{"formula": "Zr5MoSi4", "sg": "P4/m", "xc": "DFT-PBEsol", "ρ(300 K) [micro-ohm cm]": 18.5}
{"formula": "Ir₂Nb₃Ta₃", "sg": "R32", "xc": "DFT (r2SCAN)", "ρ(300 K) [micro-ohm cm]": 22.2}
{"formula": "N₄Ta₃Ti", "sg": "P6̄m2", "xc": "DFT-PBEsol", "ρ(300 K) [micro-ohm cm]": 36.6}
{"formula": "AlGa₂Ni₃", "sg": "P3̄m1", "xc": "DFT-PBEsol", "ρ(300 K) [micro-ohm cm]": 8.8}
{"formula": "MgN₄Zr₃", "sg": "I4/mmm", "xc": "DFT (r2SCAN)", "ρ(300 K) [micro-ohm cm]": 21.3}
{"formula": "BaY", "sg": "P6̄m2", "xc": "DFT-PBEsol", "remark": "doubtful", "ρ(300 K) [micro-ohm cm]": 104.4}
{"formula": "Ni₂W", "sg": "Cmcm", "xc": "DFT (r2SCAN)", "ρ(300 K) [micro-ohm cm]": 18.1}
{"formula": "HfTiZr₂", "sg": "P4/mmm", "case": "with the lattice vectors of ScHfZr₂", "xc": "DFT-PBEsol", "ρ(300 K) [micro-ohm cm]": 47.1}
{"formula": "ScRuPtSn", "sg": "I-4m2", "xc": "DFT-PBEsol", "ρ(300 K) [micro-ohm cm]": 10.9}
{"formula": "Ge₃SiTiV", "sg": "C2", "xc": "DFT (r2SCAN)", "ρ(300 K) [micro-ohm cm]": 19.9}
{"formula": "rock-salt CZr", "xc": "DFT-PBEsol", "ρ(300 K) [micro-ohm cm]": 16.2, "experiment": "resistivity 70 μΩ cm (298 K)"}
{"formula": "Ge₄MoW", "sg": "Cmmm", "xc": "DFT (r2SCAN)", "ρ(300 K) [micro-ohm cm]": 24.8}